Relaxed structures from a DFT study of Ta(CH3)(NH)Cl adsorbed on N-terminated ε-TaN(10-11)

They can include metastable forms and reference structures, such as a clean host or a free molecule. Learned potentials proposed many of the starting structures, and made any amorphous part.

A slab (CClH4N49Ta49), relaxed in rev-vdW-DF2 with the first 56 atoms held:
104
Lattice="10.7408 0 0 0 10.4199 0 0 0 25" pbc="T T F"
N 3.712 1.023 6
N 9.083 3.628 6
N 3.712 6.233 6
N 9.083 8.838 6
Ta 5.541 0 6.553
Ta 0.17 2.605 6.553
Ta 5.541 5.21 6.553
Ta 0.17 7.815 6.553
Ta 2.224 0 6.961
N 7.594 0.559 6.961
Ta 7.594 2.605 6.961
N 2.224 3.164 6.961
Ta 2.224 5.21 6.961
N 7.594 5.769 6.961
Ta 7.594 7.815 6.961
N 2.224 8.374 6.961
Ta 9.648 0 7.369
Ta 4.277 2.605 7.369
Ta 9.648 5.21 7.369
Ta 4.277 7.815 7.369
N 0.735 1.023 7.922
N 6.106 3.628 7.922
N 0.735 6.233 7.922
N 6.106 8.838 7.922
N 5.292 1.023 8.447
N 10.662 3.628 8.447
N 5.292 6.233 8.447
N 10.662 8.838 8.447
Ta 7.12 0 9
Ta 1.75 2.605 9
Ta 7.12 5.21 9
Ta 1.75 7.815 9
Ta 3.803 0 9.408
N 9.174 0.559 9.408
Ta 9.174 2.605 9.408
N 3.803 3.164 9.408
Ta 3.803 5.21 9.408
N 9.174 5.769 9.408
Ta 9.174 7.815 9.408
N 3.803 8.374 9.408
Ta 0.486 0 9.816
Ta 5.857 2.605 9.816
Ta 0.486 5.21 9.816
Ta 5.857 7.815 9.816
N 2.315 1.023 10.369
N 7.685 3.628 10.369
N 2.315 6.233 10.369
N 7.685 8.838 10.369
N 6.872 1.023 10.894
N 1.501 3.628 10.894
N 6.872 6.233 10.894
N 1.501 8.838 10.894
Ta 8.7 0 11.447
Ta 3.33 2.605 11.447
Ta 8.7 5.21 11.447
Ta 3.33 7.815 11.447
Ta 0.016 2.599 11.849
N 5.392 8.388 11.808
Ta 5.382 0 11.862
N 0.015 0.557 11.863
N 5.382 3.153 11.87
Ta 5.392 5.195 11.865
N 0.011 5.772 11.856
Ta 0.02 7.811 11.851
Ta 2.072 0.009 12.276
Ta 7.433 2.601 12.268
Ta 2.067 5.209 12.267
Ta 7.45 7.804 12.255
N 3.884 1.026 12.821
N 9.268 3.626 12.79
N 3.907 6.227 12.801
N 9.285 8.838 12.797
N 8.407 1.001 13.341
N 8.398 6.192 13.347
N 3.062 8.802 13.315
N 3.041 3.605 13.353
Ta 4.999 7.811 13.845
Ta 4.969 2.583 13.948
Ta 10.325 5.241 13.928
Ta 10.354 0.021 13.951
N 1.611 0.625 14.295
Ta 1.482 2.623 14.267
N 6.988 3.202 14.319
Ta 6.84 5.216 14.301
N 1.592 5.815 14.278
N 7.019 8.39 14.29
Ta 6.862 10.402 14.269
Ta 1.561 7.825 14.38
Ta 9.086 2.652 14.597
Ta 9.112 7.851 14.602
Ta 3.646 5.244 14.655
Ta 3.692 10.301 14.673
N 5.352 0.92 15.163
N 10.728 3.604 15.163
N 10.719 8.812 15.188
N 5.376 6.274 15.29
N 2.763 8.933 16.079
H 2.773 4.692 16.503
Ta 4.178 7.532 16.47
H 2.108 9.274 16.801
C 3.034 5.711 16.983
H 2.039 6.043 17.324
H 3.627 5.383 17.86
Cl 5.776 8.366 17.93

A slab (CClH4N49Ta49), relaxed in rev-vdW-DF2 with the first 56 atoms held:
104
Lattice="10.7408 0 0 0 10.4199 0 0 0 25" pbc="T T F"
N 3.712 1.023 6
N 9.083 3.628 6
N 3.712 6.233 6
N 9.083 8.838 6
Ta 5.541 0 6.553
Ta 0.17 2.605 6.553
Ta 5.541 5.21 6.553
Ta 0.17 7.815 6.553
Ta 2.224 0 6.961
N 7.594 0.559 6.961
Ta 7.594 2.605 6.961
N 2.224 3.164 6.961
Ta 2.224 5.21 6.961
N 7.594 5.769 6.961
Ta 7.594 7.815 6.961
N 2.224 8.374 6.961
Ta 9.648 0 7.369
Ta 4.277 2.605 7.369
Ta 9.648 5.21 7.369
Ta 4.277 7.815 7.369
N 0.735 1.023 7.922
N 6.106 3.628 7.922
N 0.735 6.233 7.922
N 6.106 8.838 7.922
N 5.292 1.023 8.447
N 10.662 3.628 8.447
N 5.292 6.233 8.447
N 10.662 8.838 8.447
Ta 7.12 0 9
Ta 1.75 2.605 9
Ta 7.12 5.21 9
Ta 1.75 7.815 9
Ta 3.803 0 9.408
N 9.174 0.559 9.408
Ta 9.174 2.605 9.408
N 3.803 3.164 9.408
Ta 3.803 5.21 9.408
N 9.174 5.769 9.408
Ta 9.174 7.815 9.408
N 3.803 8.374 9.408
Ta 0.486 0 9.816
Ta 5.857 2.605 9.816
Ta 0.486 5.21 9.816
Ta 5.857 7.815 9.816
N 2.315 1.023 10.369
N 7.685 3.628 10.369
N 2.315 6.233 10.369
N 7.685 8.838 10.369
N 6.872 1.023 10.894
N 1.501 3.628 10.894
N 6.872 6.233 10.894
N 1.501 8.838 10.894
Ta 8.7 0 11.447
Ta 3.33 2.605 11.447
Ta 8.7 5.21 11.447
Ta 3.33 7.815 11.447
Ta 5.4 5.183 11.849
N 5.376 8.368 11.849
N 0.008 0.56 11.853
Ta 0.022 2.596 11.856
N 5.39 3.143 11.862
N 0.017 5.766 11.853
Ta 0.026 7.806 11.863
Ta 5.377 10.411 11.859
Ta 7.451 2.613 12.274
Ta 2.081 5.213 12.259
Ta 7.426 7.808 12.261
Ta 2.062 10.413 12.286
N 3.883 1.014 12.822
N 9.279 3.625 12.805
N 3.922 6.223 12.786
N 9.254 8.825 12.785
N 3.064 3.617 13.315
N 8.421 6.215 13.329
N 8.39 0.997 13.365
N 3.058 8.812 13.351
Ta 4.995 2.591 13.937
Ta 10.35 5.227 13.926
Ta 4.975 7.806 13.926
Ta 10.26 10.401 13.886
Ta 6.838 10.378 14.249
N 1.562 0.626 14.342
Ta 1.53 2.655 14.256
N 7.022 3.194 14.329
Ta 6.882 5.205 14.272
N 1.666 5.793 14.317
Ta 1.539 7.796 14.286
N 6.991 8.359 14.336
Ta 3.738 5.238 14.595
Ta 9.071 7.82 14.586
Ta 9.101 2.642 14.653
Ta 3.665 10.393 14.714
N 5.4 0.96 15.131
N 0.053 3.632 15.126
N 5.383 6.17 15.165
N 0.001 8.766 15.327
N 10.004 1.014 15.812
Ta 0.9 10.213 16.308
H 9.252 0.652 16.427
Cl 3.16 0.303 17.169
C 0.283 9.872 18.371
H 9.948 9.655 18.491
H 0.833 9.002 18.781
H 0.522 0.308 19.027

A slab (CClH4N49Ta49), relaxed in rev-vdW-DF2 with the first 56 atoms held:
104
Lattice="10.7408 0 0 0 10.4199 0 0 0 25" pbc="T T F"
N 3.712 1.023 6
N 9.083 3.628 6
N 3.712 6.233 6
N 9.083 8.838 6
Ta 5.541 0 6.553
Ta 0.17 2.605 6.553
Ta 5.541 5.21 6.553
Ta 0.17 7.815 6.553
Ta 2.224 0 6.961
N 7.594 0.559 6.961
Ta 7.594 2.605 6.961
N 2.224 3.164 6.961
Ta 2.224 5.21 6.961
N 7.594 5.769 6.961
Ta 7.594 7.815 6.961
N 2.224 8.374 6.961
Ta 9.648 0 7.369
Ta 4.277 2.605 7.369
Ta 9.648 5.21 7.369
Ta 4.277 7.815 7.369
N 0.735 1.023 7.922
N 6.106 3.628 7.922
N 0.735 6.233 7.922
N 6.106 8.838 7.922
N 5.292 1.023 8.447
N 10.662 3.628 8.447
N 5.292 6.233 8.447
N 10.662 8.838 8.447
Ta 7.12 0 9
Ta 1.75 2.605 9
Ta 7.12 5.21 9
Ta 1.75 7.815 9
Ta 3.803 0 9.408
N 9.174 0.559 9.408
Ta 9.174 2.605 9.408
N 3.803 3.164 9.408
Ta 3.803 5.21 9.408
N 9.174 5.769 9.408
Ta 9.174 7.815 9.408
N 3.803 8.374 9.408
Ta 0.486 0 9.816
Ta 5.857 2.605 9.816
Ta 0.486 5.21 9.816
Ta 5.857 7.815 9.816
N 2.315 1.023 10.369
N 7.685 3.628 10.369
N 2.315 6.233 10.369
N 7.685 8.838 10.369
N 6.872 1.023 10.894
N 1.501 3.628 10.894
N 6.872 6.233 10.894
N 1.501 8.838 10.894
Ta 8.7 0 11.447
Ta 3.33 2.605 11.447
Ta 8.7 5.21 11.447
Ta 3.33 7.815 11.447
Ta 0.031 7.787 11.85
N 0.007 0.555 11.851
Ta 0.005 2.599 11.861
N 5.378 3.164 11.851
Ta 5.392 5.2 11.856
N 0.019 5.746 11.866
N 5.388 8.37 11.85
Ta 5.396 10.41 11.86
Ta 7.433 2.594 12.276
Ta 2.08 5.216 12.276
Ta 7.452 7.817 12.26
Ta 2.058 10.415 12.264
N 3.887 1.011 12.787
N 9.248 3.623 12.815
N 3.908 6.231 12.803
N 9.295 8.827 12.786
N 8.435 0.996 13.345
N 8.429 6.218 13.321
N 3.053 8.825 13.334
N 3.019 3.601 13.366
Ta 4.893 2.588 13.886
Ta 10.358 5.191 13.942
Ta 4.982 7.839 13.923
Ta 10.35 10.409 13.927
N 1.629 0.557 14.339
Ta 1.457 2.573 14.255
N 6.933 3.202 14.328
Ta 6.901 5.253 14.271
N 1.649 5.795 14.33
Ta 1.515 7.807 14.272
N 7.039 8.397 14.317
Ta 6.911 10.399 14.276
Ta 3.721 0.015 14.593
Ta 9.109 7.843 14.596
Ta 9.018 2.559 14.719
Ta 3.736 5.252 14.653
N 0.005 3.563 15.145
N 5.429 6.249 15.119
N 0.016 8.775 15.165
N 5.401 0.969 15.316
N 4.669 3.646 15.773
Ta 6.382 2.43 16.25
H 3.974 3.301 16.458
H 9.557 2.079 16.785
C 8.539 2.474 17.046
H 8.176 1.666 17.711
H 8.72 3.369 17.663
Cl 5.607 2.22 18.47

A slab (CClH4N49Ta49), relaxed in rev-vdW-DF2 with the first 56 atoms held:
104
Lattice="10.7408 0 0 0 10.4199 0 0 0 25" pbc="T T F"
N 3.712 1.023 6
N 9.083 3.628 6
N 3.712 6.233 6
N 9.083 8.838 6
Ta 5.541 0 6.553
Ta 0.17 2.605 6.553
Ta 5.541 5.21 6.553
Ta 0.17 7.815 6.553
Ta 2.224 0 6.961
N 7.594 0.559 6.961
Ta 7.594 2.605 6.961
N 2.224 3.164 6.961
Ta 2.224 5.21 6.961
N 7.594 5.769 6.961
Ta 7.594 7.815 6.961
N 2.224 8.374 6.961
Ta 9.648 0 7.369
Ta 4.277 2.605 7.369
Ta 9.648 5.21 7.369
Ta 4.277 7.815 7.369
N 0.735 1.023 7.922
N 6.106 3.628 7.922
N 0.735 6.233 7.922
N 6.106 8.838 7.922
N 5.292 1.023 8.447
N 10.662 3.628 8.447
N 5.292 6.233 8.447
N 10.662 8.838 8.447
Ta 7.12 0 9
Ta 1.75 2.605 9
Ta 7.12 5.21 9
Ta 1.75 7.815 9
Ta 3.803 0 9.408
N 9.174 0.559 9.408
Ta 9.174 2.605 9.408
N 3.803 3.164 9.408
Ta 3.803 5.21 9.408
N 9.174 5.769 9.408
Ta 9.174 7.815 9.408
N 3.803 8.374 9.408
Ta 0.486 0 9.816
Ta 5.857 2.605 9.816
Ta 0.486 5.21 9.816
Ta 5.857 7.815 9.816
N 2.315 1.023 10.369
N 7.685 3.628 10.369
N 2.315 6.233 10.369
N 7.685 8.838 10.369
N 6.872 1.023 10.894
N 1.501 3.628 10.894
N 6.872 6.233 10.894
N 1.501 8.838 10.894
Ta 8.7 0 11.447
Ta 3.33 2.605 11.447
Ta 8.7 5.21 11.447
Ta 3.33 7.815 11.447
N 5.38 3.158 11.845
N 0.021 5.774 11.825
Ta 5.391 10.403 11.842
N 0.014 0.557 11.861
Ta 0.031 2.593 11.869
Ta 5.391 5.204 11.863
Ta 0.009 7.816 11.862
N 5.391 8.365 11.864
Ta 7.431 2.603 12.266
Ta 2.072 5.2 12.266
Ta 7.445 7.824 12.273
Ta 2.066 10.417 12.268
N 3.904 1.01 12.781
N 9.261 3.621 12.784
N 3.9 6.239 12.788
N 9.259 8.852 12.81
N 8.414 1.012 13.342
N 3.058 3.575 13.332
N 3.039 8.812 13.336
N 8.423 6.204 13.352
Ta 10.313 5.238 13.843
Ta 10.334 0.022 13.937
Ta 4.981 2.595 13.909
Ta 4.981 7.812 13.945
Ta 6.862 0.007 14.262
N 1.636 0.571 14.333
N 7.003 3.17 14.341
Ta 6.87 5.186 14.32
N 1.631 5.802 14.323
Ta 1.48 7.846 14.291
N 6.969 8.432 14.272
Ta 1.57 2.563 14.379
Ta 3.725 0.028 14.588
Ta 9.084 2.656 14.586
Ta 3.746 5.16 14.65
Ta 9.091 7.787 14.675
N 5.367 0.987 15.161
N 5.338 6.176 15.165
N 10.732 8.819 15.158
N 10.674 3.692 15.358
N 2.698 3.869 16.064
Ta 1.088 5.042 16.2
Cl 8.07 6.559 16.535
H 3.165 3.34 16.804
C 0.618 5.871 18.134
H 10.51 6.572 18.141
H 1.497 6.402 18.542
H 0.375 5.045 18.831

A slab (CClH4N49Ta49), relaxed in rev-vdW-DF2 with the first 56 atoms held:
104
Lattice="10.7408 0 0 0 10.4199 0 0 0 25" pbc="T T F"
N 3.712 1.023 6
N 9.083 3.628 6
N 3.712 6.233 6
N 9.083 8.838 6
Ta 5.541 0 6.553
Ta 0.17 2.605 6.553
Ta 5.541 5.21 6.553
Ta 0.17 7.815 6.553
Ta 2.224 0 6.961
N 7.594 0.559 6.961
Ta 7.594 2.605 6.961
N 2.224 3.164 6.961
Ta 2.224 5.21 6.961
N 7.594 5.769 6.961
Ta 7.594 7.815 6.961
N 2.224 8.374 6.961
Ta 9.648 0 7.369
Ta 4.277 2.605 7.369
Ta 9.648 5.21 7.369
Ta 4.277 7.815 7.369
N 0.735 1.023 7.922
N 6.106 3.628 7.922
N 0.735 6.233 7.922
N 6.106 8.838 7.922
N 5.292 1.023 8.447
N 10.662 3.628 8.447
N 5.292 6.233 8.447
N 10.662 8.838 8.447
Ta 7.12 0 9
Ta 1.75 2.605 9
Ta 7.12 5.21 9
Ta 1.75 7.815 9
Ta 3.803 0 9.408
N 9.174 0.559 9.408
Ta 9.174 2.605 9.408
N 3.803 3.164 9.408
Ta 3.803 5.21 9.408
N 9.174 5.769 9.408
Ta 9.174 7.815 9.408
N 3.803 8.374 9.408
Ta 0.486 0 9.816
Ta 5.857 2.605 9.816
Ta 0.486 5.21 9.816
Ta 5.857 7.815 9.816
N 2.315 1.023 10.369
N 7.685 3.628 10.369
N 2.315 6.233 10.369
N 7.685 8.838 10.369
N 6.872 1.023 10.894
N 1.501 3.628 10.894
N 6.872 6.233 10.894
N 1.501 8.838 10.894
Ta 8.7 0 11.447
Ta 3.33 2.605 11.447
Ta 8.7 5.21 11.447
Ta 3.33 7.815 11.447
N 5.391 3.177 11.811
Ta 0.016 7.808 11.848
N 0.011 0.561 11.857
Ta 0.021 2.601 11.851
Ta 5.382 5.209 11.861
N 0.015 5.767 11.862
N 5.382 8.366 11.868
Ta 5.392 10.407 11.866
Ta 2.067 0 12.266
Ta 7.449 2.594 12.255
Ta 2.072 5.22 12.276
Ta 7.434 7.813 12.267
N 3.904 1.017 12.807
N 9.284 3.629 12.795
N 3.885 6.237 12.819
N 9.268 8.837 12.79
N 8.399 0.981 13.348
N 3.062 3.595 13.317
N 8.407 6.212 13.338
N 3.041 8.813 13.356
Ta 10.33 0.033 13.928
Ta 4.993 2.607 13.859
Ta 10.352 5.233 13.95
Ta 4.976 7.796 13.946
Ta 6.832 0.011 14.303
N 1.6 0.605 14.274
N 7.018 3.181 14.284
Ta 6.863 5.194 14.264
N 1.609 5.836 14.292
Ta 1.473 7.832 14.264
N 6.991 8.416 14.32
Ta 1.555 2.616 14.373
Ta 3.656 0.009 14.648
Ta 9.114 2.639 14.598
Ta 9.084 7.86 14.595
Ta 3.696 5.102 14.673
N 10.719 3.603 15.186
N 5.358 6.137 15.162
N 10.722 8.812 15.161
N 5.371 1.065 15.298
N 2.771 3.755 16.092
Ta 4.18 2.367 16.479
H 2.084 4.074 16.794
H 6.791 3.285 16.919
Cl 3.032 0.295 17.115
C 5.84 3.297 17.479
H 5.65 4.324 17.834
H 5.975 2.65 18.376
